DFT results

Compound & Case & Functional & Remark & XPS chemical shift ΔE$_{b}$ of the O 1s level relative to its mean in the defect-free film [eV] \\
\hline
amorphous Ga-Zn mixed oxide with a molar Ga-to-Zn ratio of 5:1 & O atom (neighbours Ga at 1.88 Å (which has 5 O), Ga at 1.88 Å (5 O), Ga at 1.93 Å (5 O); 3.79 Å from the defect) at interstitial H (charge -1; as H on metal; nearest metals Ga at 1.6 Å, Ga at 2.1 Å, Ga at 2.5 Å, Ga at 3.0 Å and Ga at 3.7 Å) & LAK ΔSCF on r2SCAN geometries & not checked against measurements; a learned potential made the glass; usually not the lowest form at this charge; includes a lasting rearrangement of the glass; without the cell's charged background, about 0.2 eV higher per unit of positive charge & -0.95 \\